Computed values

* monoclinic Al3Ca3P [P21/m, #11]: r2SCAN ρ × λ (worst axis) 186 ×10⁻¹⁶ Ω m²
* CaMnSi2O6 [C2/c]: GW (G0W0 from r²SCAN) calculated band gap 5.39 eV
* LiCrV(P2O7)2 [P1]: r²SCAN+U occupation n_3d per Cr atom 4.0, DOS-weighted average of E − E_VBM over occupied Cr 3d states -2.22 eV, occupation n_3d per V atom 2.9, DOS-weighted average of E − E_VBM over occupied V 3d states -3.78 eV, occupation n_3p per P atom 1.1, DOS-weighted average of E − E_VBM over occupied P 3p states -6.27 eV
* orthorhombic IrRh2 [Immm, #71]: r2SCAN ρ × λ (worst axis) 4.78 ×10⁻¹⁶ Ω m²
* tetragonal CaGaGe2Rh [I-4m2, #119]: r2SCAN interband part of Im ε(ω) at a photon energy of 0.5 eV 24, interband part of Im ε(ω) at a photon energy of 0.75 eV 27, interband part of Im ε(ω) at a photon energy of 1 eV 30, interband part of Im ε(ω) at a photon energy of 1.25 eV 27, interband part of Im ε(ω) at a photon energy of 1.5 eV 25, interband part of Im ε(ω) at a photon energy of 2 eV 17
* trigonal O9Ru2Sr3Zn [P-3m1, #164]: r2SCAN m* of holes parallel to the (001) plane 2.9 m0, m*_h,∥c 5.1 m0
* orthorhombic PdSi3Sr2 [Fmmm, #69]: r2SCAN unscreened free-electron (Drude) plasma energy 3.04 eV, unscreened plasma energy (minimum over polarisation directions) 1.72 eV, lowest plasmon energy 12.72 eV, opaque-surface solar absorptance α_sol 57 %, visible light transmittance of a 10 nm film 46 %, hyperbolic bandwidth 0.00 eV
* rhombohedral Br6CrKNa2 [R3, #146]: r²SCAN+U+rVV10 average electron effective mass 12.00 m0
* Ti2FePdPt2Al2 [P-4m2]: r2SCAN calculated E_gap with SO coupling 0.00 eV
* trigonal Ir2Ni2Rh [P-3m1, #164]: r2SCAN reflectivity (450 nm) 71 %, reflectivity (550 nm) 74 %, reflectivity (633 nm) 76 %, reflectivity (650 nm) 76 %
* La4Ni2Au5 [P2/m]: r2SCAN plasma frequency ω_p 3.25 eV, rms Fermi velocity ⟨v_F²⟩^(1/2) 3.68 ×10⁵ m/s, ρ_0λ product 18.3 ×10⁻¹⁶ Ω m², plasma frequency along the direction where it is lowest 2.95 eV, ħω_p (max) 3.63 eV, resistivity–mean free path product along the best axis 15.1 ×10⁻¹⁶ Ω m²
* PdCu2Ag [Cmmm]: r2SCAN occupation n_4d per Pd atom 9.5, band center ε_4d − E_F of occupied Pd states -2.73 eV, occupation n_3d per Cu atom 9.8, band center ε_3d − E_F of occupied Cu states -2.35 eV, occupation n_4d per Ag atom 9.8, band center ε_4d − E_F of occupied Ag states -5.15 eV